DFT results

Task: estimate the r²SCAN+rVV10 result for amorphous As28Ge8Te40Se24 (remark: a learned potential made the glass).
Answer: harmonic vibrational heat capacity per unit mass at 500 K 0.254 J g⁻¹ K⁻¹ and harmonic vibrational heat capacity per unit mass at 600 K 0.255 J g⁻¹ K⁻¹

Q: What does r²SCAN+rVV10 give for Zr0.51Ti0.49O2 glass (remark: a learned potential made the glass; this method failed its lab check; its conductivities tend to be low)?
A: The κAF(600 K) is 1.31 W/m·K.

Q: What does r²SCAN with HSE06's shift give for Ge0.29Sb0.27Te0.24Se0.2 glass (remark: a learned potential made the glass)?
A: The refractive index n at λ = 1550 nm is 4.633.

Q: What does r²SCAN+rVV10 give for B0.33Si0.31Ca0.27Al0.09O1.52 glass (remark: a learned potential made the glass)?
A: The harmonic vibrational heat capacity per unit mass at 500 K is 0.996 J g⁻¹ K⁻¹ and the harmonic vibrational heat capacity per unit mass at 600 K is 1.06 J g⁻¹ K⁻¹.